{"formula": "Ba1 H2", "sg": "Fm-3m, no. 225", "xc": "GW (G₀W₀@LDA)", "computed band gap [eV]": 2.9}
{"formula": "PtReS3Se", "sg": "P3m1", "xc": "r2SCAN+rVV10", "net moment [μB/atom]": 0.1}